{"formula": "GaAlSb₂", "sg": "P4̄m2, no. 115", "case": "substitutional Ni impurity at the Ga site (Ni_Ga), ordered alloy", "xc": "r2SCAN+rVV10", "shortest Ni–Sb separation, defect charge 0 [Å]": 2.51, "distance of the Ni atom from the lattice site, charge 0 [Å]": 0.08, "shortest Ni–Sb separation, defect charge -1 [Å]": 2.49, "distance of the Ni atom from the lattice site, charge -1 [Å]": 0.10, "shortest Ni–Sb separation, defect charge -2 [Å]": 2.47, "distance of the Ni atom from the lattice site, charge -2 [Å]": 0.05}